First-principles data

Formula & Symmetry & Case & Functional & Result \\
\hline
AgBrCl & Cm & two-dimensional (2D) nanosheet, 4L & DFT-r2SCAN & theoretical band gap E_g 0.00 eV \\
(1 1 0)-oriented Pt3Au surface & P4/mmm & t_film = 5.9 Å & DFT-HSE06 & theoretical band gap E_g 0.00 eV \\
(1 0 0)-oriented ordered In0.6Al0.4Sb surface & I-4m2 & t_film = 6.8 Å & HSE12s & ionization energy 5.01 eV \\
Sc3Mn2CuPb3 & Amm2 & - & DFT-r2SCAN & magnetic moment per atom 0.84 μ_B/atom \\